Formula & System & Functional & Remark & σ$_{p}$(T = 300 K) for direct multiphonon capture of a hole at a defect of charge -1 [cm²] & σ$_{p}$(T = 150 K) for direct multiphonon capture of a hole at a defect of charge -1 [cm²] & σ$_{p}$(T = 450 K) for direct multiphonon capture of a hole at a defect of charge -1 [cm²] & Nonradiative hole capture coefficient at 300 K, direct multiphonon emission, for a centre initially in charge state -1 [cm³/s] & Thermal activation energy of σ$_{p}$ near 300 K, hole capture by the defect in charge state -1 [eV] \\
\hline
m-hafnium(IV) oxide & H–N complex (H$_{i}$–N$_{i}$), μ$_{tot}$(q = 0) = 0 μB, μ$_{tot}$(q = -1) = 1 μB & HSE06 + one-dimensional multiphonon theory & one charge is never the lowest (negative U); the host also self-traps holes; other routes probably dominate; such values missed their lab check badly, and real capture can be far faster & 6.5e-19 & 4.3e-19 & 1.2e-18 & 4.3e-12 & 0.03 \\